Calculated properties

CuZnAl (P-3m1) | DFT (r2SCAN) | V/N: 13.4 A^3/atom
Mg<sub>3</sub>Ga<sub>4</sub>Se<sub>4</sub>S<sub>5</sub> (P-3m1) | r2SCAN+rVV10 | D<sub>calc</sub>: 3.95 g/cm3 | formation energy ΔE<sub>cp</sub> relative to the most competing phases: -17 meV atom⁻¹ | cohesive energy E<sub>c</sub>: 3.85 eV per atom
delafossite CuScO2 (R-3m), temperature: 300 | Boltzmann equation in r2SCAN | r2SCAN direction-averaged lattice thermal conductivity κ<sub>L</sub> at 300 K: 22.9 W/(m K)
Hg<sub>3</sub>Tl (Pm-3m) | DFT-PBEsol | ω<sub>log</sub>: 3.2 meV | defect-free London length λ<sub>L</sub>: 39 nm | ξ<sub>0</sub> (clean limit): 337 nm | Fermi-surface variation of the superconducting energy gap Δ: 20 % | electron–phonon coupling constant times mean square phonon energy: 21 meV²